Simulation summary

compound	theory	remark	reaction threshold energy from thermochemistry at 0 K [eV]
gas-phase dissociative ionization e⁻ + WO2Me → WO2⁺ + CH3 + 2 e⁻	r2SCAN-D4//ωB97X-D3(BJ)	not checked against measurements	12.03